Computed values

With GAM, we obtain for monoclinic Al$_4$GaInSbAs$_5$ (Cm) a ΔE$_{mix}$ vs. Cm InGaAl$_4$Sb$_6$ and Cm InGaAl$_4$As$_6$ of 22.75 meV/atom.